Simulation summary

RPBE run on Cl substituted for Co at the Σ3 (112)[1-10] STGB in cubic fluorite-type CoSi2, Γ = 1/1.04 atoms/nm² (remark: not checked against measurements) finished: solute segregation energy to the energetically preferred site from a substitutional site in bulk CoSi2 (negative if bound) = -0.56 eV